DFT-HSE06 run on α-Al2O3 (R-3c), Sb on Al's site, charge +1, spin 1/2, about C3 symmetry, nucleus: Al with 6 O at 1.81 to 1.98 Å, 2.93 Å from the atom with the most spin, mean of 3 alike (remark: this charge is never the stable one; the isotropic part lacks core polarization) finished: ²⁷Al isotropic hyperfine coupling constant = -3.89 MHz, b(²⁷Al) = (A∥ − A_iso)/2 = 0.37 MHz
DD-PBE0 on HSE06 geometries run on wurtzite AlN (P6_3mc), As replacing N, charge +1, spin 1/2, about C3v symmetry, nucleus: Al with 3 N at 1.85 to 1.86 Å and 1 As at 2.47 Å, 2.47 Å from the atom with the most spin (remark: the isotropic part lacks core polarization) finished: ²⁷Al isotropic hyperfine coupling constant = -31.9 MHz, b(²⁷Al) = (A∥ − A_iso)/2 = 8.79 MHz